orthorhombic Na4P3 (Cmcm) was studied in r2SCAN, where its DOS at the Fermi level equals 0.14 per eV per atom.

Within r2SCAN, tetragonal Mg6PdZn (I4/mmm) is found to have a ρλ product along the least favorable axis of 13.6 ×10⁻¹⁶ Ω m².

CaAg4P2 (R-3m) was studied in r2SCAN, where its modulus of rigidity (G) equals 23.0 GPa, its modulus of elasticity equals 62.7 GPa, its Poisson ratio equals 0.36, its D_calc equals 6.73 g/cm3, its bulk modulus equals 73.5 GPa and its universal anisotropy index A^U equals 2.3.

orthorhombic SrAgPuS3 (Cmcm) was studied in r2SCAN, where its ⟨q_Bader⟩(Ag) equals 0.22 e, its ⟨q_Bader⟩(Sr) equals 1.57 e, its ⟨q_Bader⟩(Pu) equals 1.80 e and its ⟨q_Bader⟩(S) equals -1.20 e.

Within HSE06, K2NaVOF5 (I4mm) is found to have a max abs(m) in V atomic spheres of 0.74 μ_B.

Within r2SCAN+rVV10, rhombohedral RbLi2AcI6 (R-3) is found to have a Rb 4p electron count per atom (filled states) of 6.0, a centre of gravity of the occupied Rb 4p states with respect to the top of the valence band of -9.75 eV, an Ac 6d electron count per atom (filled states) of 1.8, an Ac 5f electron count per atom (filled states) of 0.5, a centre of gravity of the occupied Ac 5f states with respect to the top of the valence band of -1.72 eV and an I 5p electron count per atom (filled states) of 5.5.

monoclinic Sc6SbAs2Se3 (C2/m) was studied in r2SCAN, where its V/N equals 21 Å^3/atom.

triclinic RbH2I3O9 (P1) was studied in r2SCAN, where its ⟨q_Bader⟩(Rb) equals 0.90 e, its ⟨q_Bader⟩(H) equals 0.65 e, its ⟨q_Bader⟩(I) equals 2.70 e and its ⟨q_Bader⟩(O) equals -1.14 e.

tetragonal Mn5B3 (I4/mcm) was studied in r2SCAN, where its average interband ε₂ between 800 and 2500 nm equals 44.

tetragonal La2Pd4GeP3 (P4mm) was studied in r2SCAN, where its real part ε_1 of the complex permittivity for 633 nm light equals 2.3 and its imaginary part of the dielectric constant at a wavelength of 633 nm equals 12.

rhombohedral Bi2MnGeS6 (R3) was studied in r2SCAN, where its elastic stiffness C11 equals 92.5 GPa, its elastic stiffness C12 equals 59.7 GPa, its elastic stiffness C13 equals 31.3 GPa, its elastic stiffness C33 equals 69.3 GPa, its elastic stiffness C44 equals 15.9 GPa and its elastic stiffness C14 equals 6.1 GPa.

Within r2SCAN, tetragonal La2ScMg3 (P4/mmm) is found to have a DOS at the Fermi level of 0.89 per eV per atom.

Within r2SCAN, tetragonal V2Rh9Cu (P4/mmm) is found to have an intraband plasma frequency of 5.03 eV, an RMS Fermi velocity of 4.03 ×10⁵ m/s, a λ × ρ_0 of 8.73 ×10⁻¹⁶ Ω m², a min. plasma freq. of 4.19 eV, an ω_p,max of 5.40 eV and a best-axis ρλ of 7.54 ×10⁻¹⁶ Ω m².

Within r2SCAN+rVV10, monoclinic US2Br2 (C2/m) is found to have an E above hull of 0.0 meV atom⁻¹, an energy of cohesion of 4.41 eV per atom, a D_calc of 5.18 g/cm3 and a formation energy with SOC of -1.378 eV per atom.

Sc2RuCuGa4 (Amm2) was studied in r2SCAN, where its average interband ε₂ between 800 and 2500 nm equals 31.

Cs4MgCdPb2 (C2/m) was studied in r2SCAN, where its enthalpy of formation equals -0.3 eV per atom.